Q: What does r2SCAN give for Sc2Mg2PtCuZn2 (P-4m2, #115)?
A: The electrons per atom (filled shells, Sc 3d) is 2.3, the band centre from the Fermi level (filled shells, Sc 3d) is -1.88 eV, the electrons per atom (filled shells, Pt 5d) is 9.2, the band centre from the Fermi level (filled shells, Pt 5d) is -3.49 eV, the electrons per atom (filled shells, Cu 3d) is 9.8 and the band centre from the Fermi level (filled shells, Cu 3d) is -3.07 eV.

Task: estimate the r2SCAN+U result for Sr4LaMn5O13 (P2/m, #10).
Answer: electrons per atom (filled shells, La 5d) 1.1, band centre from the valence band top (filled shells, La 5d) -3.40 eV, electrons per atom (filled shells, La 4f) 0.2, band centre from the valence band top (filled shells, La 4f) -2.41 eV, electrons per atom (filled shells, Mn 3d) 4.9 and band centre from the valence band top (filled shells, Mn 3d) -3.88 eV

Q: What does r2SCAN give for Na2PtF6 (P321, #150)?
A: The electrons per atom (filled shells, Pt 5d) is 7.4, the band centre from the valence band top (filled shells, Pt 5d) is -3.10 eV, the electrons per atom (filled shells, F 2p) is 5.6 and the band centre from the valence band top (filled shells, F 2p) is -3.33 eV.

Q: What does r2SCAN give for ordered Ba0.8Ca0.2H2 (R-3m, #166)?
A: The electrons per atom (filled shells, Ba 5p) is 6.0, the band centre from the valence band top (filled shells, Ba 5p) is -12.71 eV, the electrons per atom (filled shells, H 1s) is 1.6 and the band centre from the valence band top (filled shells, H 1s) is -2.07 eV.

Task: estimate the r2SCAN+rVV10 result for TaTeS (P21/m, #11).
Answer: electrons per atom (filled shells, S 3p) 4.4 and band centre from the Fermi level (filled shells, S 3p) -4.08 eV

Task: estimate the r2SCAN result for Mg4In5Sn2 (P2/m).
Answer: electrons per atom (filled shells, Sn 5p) 3.1 and band centre from the Fermi level (filled shells, Sn 5p) -2.90 eV

Task: estimate the r2SCAN result for VRuIr6 (P4/mmm, #123).
Answer: electrons per atom (filled shells, V 3d) 3.8, band centre from the Fermi level (filled shells, V 3d) -2.55 eV, electrons per atom (filled shells, Ru 4d) 7.2, band centre from the Fermi level (filled shells, Ru 4d) -3.34 eV, electrons per atom (filled shells, Ir 5d) 7.8 and band centre from the Fermi level (filled shells, Ir 5d) -3.90 eV

Task: estimate the r2SCAN+rVV10 result for C13H14BrNO2S2 (P-1, #2).
Answer: electrons per atom (filled shells, N 2p) 3.5, band centre from the valence band top (filled shells, N 2p) -3.82 eV, electrons per atom (filled shells, S 3p) 3.9, band centre from the valence band top (filled shells, S 3p) -3.15 eV, electrons per atom (filled shells, Br 4p) 5.0 and band centre from the valence band top (filled shells, Br 4p) -2.79 eV

Q: What does r2SCAN give for V (Pm-3n, #223)?
A: The electrons per atom (filled shells, V 3d) is 4.0 and the band centre from the Fermi level (filled shells, V 3d) is -1.39 eV.

Task: estimate the r2SCAN result for LaCoRuGa2 (I-4m2).
Answer: electrons per atom (filled shells, La 5d) 2.0, band centre from the Fermi level (filled shells, La 5d) -2.54 eV, electrons per atom (filled shells, La 4f) 0.2, band centre from the Fermi level (filled shells, La 4f) -1.50 eV, electrons per atom (filled shells, Co 3d) 7.9 and band centre from the Fermi level (filled shells, Co 3d) -1.32 eV

Q: What does r2SCAN give for Sc2NiIr5B2 (P4/mbm, #127)?
A: The electrons per atom (filled shells, Sc 3d) is 1.8, the band centre from the Fermi level (filled shells, Sc 3d) is -3.17 eV, the electrons per atom (filled shells, Ni 3d) is 8.6, the band centre from the Fermi level (filled shells, Ni 3d) is -2.15 eV, the electrons per atom (filled shells, Ir 5d) is 7.9 and the band centre from the Fermi level (filled shells, Ir 5d) is -3.64 eV.

Task: estimate the r2SCAN+rVV10 result for EuAcS2 (P4/mmm, #123).
Answer: electrons per atom (filled shells, S 3p) 4.5 and band centre from the Fermi level (filled shells, S 3p) -4.62 eV

Q: What does r2SCAN give for Rh2PdCu9 (P4/mmm, #123)?
A: The electrons per atom (filled shells, Rh 4d) is 8.6, the band centre from the Fermi level (filled shells, Rh 4d) is -2.16 eV, the electrons per atom (filled shells, Pd 4d) is 9.5, the band centre from the Fermi level (filled shells, Pd 4d) is -3.00 eV, the electrons per atom (filled shells, Cu 3d) is 9.8 and the band centre from the Fermi level (filled shells, Cu 3d) is -2.59 eV.

Q: What does r2SCAN give for Rh3Sn2Sb2 (P21/c)?
A: The electrons per atom (filled shells, Rh 4d) is 8.5, the band centre from the Fermi level (filled shells, Rh 4d) is -2.76 eV, the electrons per atom (filled shells, Sn 5s) is 1.5, the band centre from the Fermi level (filled shells, Sn 5s) is -7.40 eV, the electrons per atom (filled shells, Sn 5p) is 2.4 and the band centre from the Fermi level (filled shells, Sn 5p) is -3.09 eV.

Q: What does r2SCAN give for TbPdIn (P-62m, #189)?
A: The electrons per atom (filled shells, Tb 5d) is 2.0, the band centre from the Fermi level (filled shells, Tb 5d) is -2.27 eV, the electrons per atom (filled shells, Pd 4d) is 9.3, the band centre from the Fermi level (filled shells, Pd 4d) is -3.33 eV, the electrons per atom (filled shells, In 5s) is 1.1 and the band centre from the Fermi level (filled shells, In 5s) is -5.79 eV.

Task: estimate the r2SCAN result for Sc5Ru4Pd (P4/mmm, #123).
Answer: electrons per atom (filled shells, Sc 3d) 1.8, band centre from the Fermi level (filled shells, Sc 3d) -1.89 eV, electrons per atom (filled shells, Ru 4d) 7.6, band centre from the Fermi level (filled shells, Ru 4d) -1.71 eV, electrons per atom (filled shells, Pd 4d) 9.3 and band centre from the Fermi level (filled shells, Pd 4d) -3.53 eV

Q: What does r2SCAN give for Ag2TeS3 (C2/c)?
A: The electrons per atom (filled shells, Ag 4d) is 9.8, the band centre from the Fermi level (filled shells, Ag 4d) is -3.70 eV, the electrons per atom (filled shells, Te 5s) is 1.9, the band centre from the Fermi level (filled shells, Te 5s) is -12.34 eV, the electrons per atom (filled shells, Te 5p) is 3.2 and the electrons per atom (filled shells, S 3p) is 4.7.

Task: estimate the r2SCAN+rVV10 result for K6Br5F (C2/m, #12).
Answer: electrons per atom (filled shells, K 3p) 6.0, band centre from the valence band top (filled shells, K 3p) -11.54 eV, electrons per atom (filled shells, Br 4p) 5.8, band centre from the valence band top (filled shells, Br 4p) -0.61 eV, electrons per atom (filled shells, F 2p) 5.8 and band centre from the valence band top (filled shells, F 2p) -1.46 eV

Q: What does r2SCAN+rVV10 give for AlSeBr7 (Pc, #7)?
A: The electrons per atom (filled shells, Al 3p) is 1.6, the electrons per atom (filled shells, Se 4p) is 3.3, the electrons per atom (filled shells, Br 4p) is 5.2 and the band centre from the valence band top (filled shells, Br 4p) is -1.41 eV.

Task: estimate the r2SCAN result for V12CuGa3 (Pmmm).
Answer: electrons per atom (filled shells, V 3d) 4.0, band centre from the Fermi level (filled shells, V 3d) -1.54 eV, electrons per atom (filled shells, Cu 3d) 9.6, band centre from the Fermi level (filled shells, Cu 3d) -3.76 eV, electrons per atom (filled shells, Ga 4s) 1.2 and band centre from the Fermi level (filled shells, Ga 4s) -7.34 eV

Q: What does r2SCAN+U give for Li2CoBr4 (P2/m, #10)?
A: The electrons per atom (filled shells, Co 3d) is 7.3, the band centre from the valence band top (filled shells, Co 3d) is -3.28 eV, the electrons per atom (filled shells, Br 4p) is 5.6 and the band centre from the valence band top (filled shells, Br 4p) is -1.75 eV.

Task: estimate the r2SCAN result for RaNb5O8 (P4/m, #83).
Answer: electrons per atom (filled shells, Nb 4d) 3.3, band centre from the Fermi level (filled shells, Nb 4d) -3.81 eV, electrons per atom (filled shells, O 2p) 4.9 and band centre from the Fermi level (filled shells, O 2p) -5.50 eV

Task: estimate the r2SCAN result for Y7O6F9 (C2, #5).
Answer: electrons per atom (filled shells, Y 4d) 1.1, band centre from the valence band top (filled shells, Y 4d) -3.01 eV, electrons per atom (filled shells, O 2p) 4.9, band centre from the valence band top (filled shells, O 2p) -1.52 eV, electrons per atom (filled shells, F 2p) 5.6 and band centre from the valence band top (filled shells, F 2p) -4.22 eV

Q: What does r2SCAN give for RhPt9Ga2 (P4/mmm, #123)?
A: The electrons per atom (filled shells, Rh 4d) is 8.2, the band centre from the Fermi level (filled shells, Rh 4d) is -2.67 eV, the electrons per atom (filled shells, Pt 5d) is 8.9, the band centre from the Fermi level (filled shells, Pt 5d) is -3.56 eV, the electrons per atom (filled shells, Ga 4s) is 1.2 and the band centre from the Fermi level (filled shells, Ga 4s) is -7.40 eV.